First-principles data

monoclinic ZrO2(-111) with a bridging hydroxyl coverage of 4.5 OH/nm², reaction O-Zr(NEtMe)3* + OH → O-Zr(NEtMe)2(OH)* + NEtMe (ligand's substitution by a radical; following O-H* + Zr(NEtMe)4 → O-Zr(NEtMe)3* + HNEtMe; the grafted Zr is bonded to two O of the surface), cell cross-section 1.33 nm² parallel to the surface
functional: ωB97M-V//r2SCAN+rVV10
remark: not checked against measurements
energy change on going from the separated reactants to the separated products: -1.77 eV

Si(100)-(2×1), with one F on each dimer atom, etch step (*Ge)(*Si)(*SiF)SiF + F(g) → Si-F-Si, with the radical bridging the two atoms whose bond has parted (F• breaking the Si-Si dimer bond; Ge in place of one of the site's Si neighbours), 1.18 nm² cell
functional: RPBE//r2SCAN+rVV10
remark: not checked against measurements; its electronic state is in doubt
energy change from the separated reactants to the product: -3.30 eV

the reaction Ta(CH3OH)(CH3O)3N* → Ta(CH3O)3N* + CH3OH* on N-terminated ε-TaN(10-11)
functional: optB88-vdW//rev-vdW-DF2
remark: this method puts whole depositions too far uphill
reaction energy with each species adsorbed separately: -0.72 eV

conversion of surface-bound BH3 to surface-bound BH2 and one H adatom on Rh(111) with acac preadsorbed at an areal density of 1.9 nm⁻², 1.57 nm² cell, acac: acetylacetonate
functional: RPBE//rev-vdW-DF2
remark: not checked against measurements
reaction energy with each species adsorbed separately: -0.10 eV

the reaction AlH(CH3)2* → Al(CH3)2* + H* on Al-terminated RuAl(100) precovered with 2.5 (EtCp) per nm², 1.61 nm² cell
functional: rev-vdW-DF2
remark: this method puts whole depositions too far uphill; the layer rearranges into a higher form than its reference, and a lower one may exist; an adsorbed state may be short-lived; the search may have missed a lower arrangement of the layer
reaction energy with each species adsorbed separately: 0.92 eV

reaction AlH2(dmap)* → AlH2* + dmap* on Al/Cu-terminated η2-CuAl(001) (axes b < c < a), dmap: 1-dimethylamino-2-propoxide
functional: RPBE//rev-vdW-DF2
remark: this method puts whole depositions too far uphill
reaction energy with each species adsorbed separately: 0.72 eV

reaction Al(N(CH3)2)(iPr-amd)* → Al(iPr-amd)* + N(CH3)2* on Al-terminated NiAl(100), iPr-amd: N,N'-diisopropylacetamidinate
functional: optB88-vdW//rev-vdW-DF2
remark: this method puts whole depositions too far uphill
reaction energy with each species adsorbed separately: -0.24 eV

monoclinic HfO2(-111) bearing 2.3 terminal OH, 2.3 bridging OH and 2.3 H2O per nm² (hydroxylated), reaction O-H* + WF6 → O-WF5* + HF (first ligand exchange), calculated in a cell of 1.31 square nanometers
functional: rev-vdW-DF2//r2SCAN+rVV10
remark: not checked against measurements
reaction energy at the best site found, after byproduct desorption and relative to the separated reactants: -1.05 eV

alpha-cristobalite SiO2 (101) surface, single silanol coverage 4.9 /nm², reaction O-W(NtBu)2(NMe2)* + OH → O-W(NtBu)2(OH)* + NMe2 (ligand's substitution by a radical; following O-H* + W(NtBu)2(NMe2)2 → O-W(NtBu)2(NMe2)* + HNMe2; the grafted W is bonded to one O of the surface), cell cross-section 1.63 nm² parallel to the surface
functional: HSE06-D3(BJ)//r2SCAN+rVV10
remark: not checked against measurements
energy change on going from the separated reactants to the separated products: -0.93 eV
E(separated products, best site found) − E(separated reactants): -1.04 eV
pre-desorption reaction energy, from separated reactants to adsorbed products: -1.63 eV
desorption energy of the gaseous product: 0.71 eV

amorphous Si:H at 10 at.% H concentration (cell composition H12Si108), reaction Si-H + HCl → Si-Cl + H2 of one molecule with one Si-H bond, bond length 1.5 Å (site chosen for a low product energy), attacked Si bonded to 1 H and 3 Si, leaving H bonded to 1 Si
functional: rev-vdW-DF2 on r2SCAN+rVV10 geometries
remark: the same calculation in r2SCAN+rVV10 missed its lab check on reaction energies; a learned potential made the glass; some cells of the glass have a lower form
reaction energy ΔE (from the isolated molecule and bare glass, byproduct released as gas, negative if favorable): -0.94 eV

SiH2Cl2* dissociation to SiHCl2* + H* on the Si-terminated (011) surface of MnP-type RhSi, axes ordered b < a < c, with a precoverage of 12.6 Si per nm², 1.58 nm² of surface per periodic cell
functional: rev-vdW-DF2
remark: not checked against measurements; the search may have missed a lower arrangement of the layer
reaction energy with each species adsorbed separately: -0.75 eV

reaction Ni(tmeda)Cl* → NiCl* + tmeda* on Al-terminated Ni2Al3(10-11), tmeda: tetramethylethylenediamine
functional: rev-vdW-DF2
remark: this method puts whole depositions too far uphill
reaction energy with each species adsorbed separately: 0.19 eV

CH3NCH2* → CH3NCH* + H* on the Sc/Si-terminated ScSi(010) surface (lattice constants c < a < b)
functional: RPBE//rev-vdW-DF2
remark: not checked against measurements
reaction energy with each species adsorbed separately: 0.30 eV

Br/Ge(100)-(2×1) with Br-Ge-Ge-Br dimers, etch step (*Ge)GeBr3 → *GeBr + GeBr2(g) (GeBr2 leaving; once the site has reacted with 2 Br2), computational cell spanning 1.28 nm² in the surface plane
functional: r2SCAN+rVV10
remark: not checked against measurements; includes the strain of a crowded layer; may include the relief of strain in an etched pit; other bonds change too
ΔE to the adsorbed products, before desorption: -0.72 eV

dissociation of adsorbed CH2CHCCH into adsorbed CH2CHCC and H on Si/Ti-terminated C54 TiSi2(131) (a < b < c setting)
functional: r2SCAN+rVV10//rev-vdW-DF2
remark: not checked against measurements
reaction energy with each species adsorbed separately: 0.35 eV

formation of surface-bound C6H6 and H from adsorbed cyclo[CH2CHCHCHCHCH] on Pt(111)
functional: RPBE//rev-vdW-DF2
remark: not checked against measurements
reaction energy with each species adsorbed separately: -0.22 eV

surface reaction cyclo[CH(CH3)CH2N(CH3)2SiHO](ads) → SiHN(CH2CH(CH3)(O))(CH3)2(ads) on Ni(111)
functional: r2SCAN+rVV10//rev-vdW-DF2
remark: not checked against measurements
reaction energy with each species adsorbed separately: 0.63 eV

surface reaction CH2CH2NH2_ads → CHCH2NH2_ads + H_ads on CoSi2(110), Co/Si termination
functional: optB88-vdW//rev-vdW-DF2
remark: not checked against measurements
reaction energy with each species adsorbed separately: 0.22 eV

elementary step SiH3CH3* → SiH2CH3* + H* on the Si-terminated (110) surface of Mo3Si at a preadsorbed Si coverage of 8.9 nm⁻², 1.35 nm² of surface per periodic cell
functional: optB88-vdW//rev-vdW-DF2
remark: not checked against measurements
reaction energy with each species adsorbed separately: -0.81 eV

unpassivated MgO(100) surface, ligand transfer O* + POCl3 → O-POCl2* + Cl*, which hands Cl to a top Mg atom (originally bonded to 5 O), simulation cell with a 1.41 nm² cross-section parallel to the surface
functional: rev-vdW-DF2//r2SCAN+rVV10
remark: not checked against measurements
energy change from the separated reactants to the product: -1.39 eV

diamond(111) otherwise covered with H, reaction BH2* → BH* + H* (decomposition of an adsorbed fragment; the group's H moves to a surface C atom that is two bonds from its site) at two neighbouring top atoms (C-BH2 and bare C), calculated in a cell of 0.88 square nanometers
functional: r2SCAN+rVV10
remark: not checked against measurements
energy change of the reaction: 0.12 eV

surface reaction SiI2N(CH3)2_ads → SiIN(CH3)2_ads + I_ads on Ti5Si3(0001), Si/Ti termination
functional: RPBE//rev-vdW-DF2
remark: not checked against measurements; the program warned about an electronic state
reaction energy with each species adsorbed separately: -1.23 eV

otherwise clean Si(001)-2×1, with one P atom in the nearest like top site that isn't bonded to the site, reaction SiH2Cl* → SiH2* + Cl* (decomposition of an adsorbed fragment; the group's Cl moves to a surface Si atom that is three or more bonds from its site, and its Si atom bonds to a surface Si atom that is two bonds from its site) at the two atoms of one dimer (Si-SiH2Cl and Si-Cl), 2.36 nm² cell
functional: r2SCAN+rVV10
remark: not checked against measurements; a state with two lone dangling bonds may have a lower, spin-polarized form; its electronic state is in doubt; the reference surface relaxed to a lower form
energy change of the reaction: -0.61 eV

the reaction SiH2OH* → SiH2* + OH* on Mo/Si-terminated tetragonal MoSi2(110)
functional: optB88-vdW//rev-vdW-DF2
remark: not checked against measurements
reaction energy with each species adsorbed separately: -0.03 eV